Computed values

* ZrSnS4 (No. 1): rVV10 density of states within about 0.4 eV of the Fermi energy 0.178 states/eV per atom